At the r²SCAN level, PtPd2Au (P4/mmm) (on the lattice of PtPd2Cu) shows a basal-plane resistivity scaling figure of merit (ρ_0λ) of 5.641 10⁻¹⁶ Ω m² and a ρλ figure of merit for c-axis transport of 5.893 10⁻¹⁶ Ω m².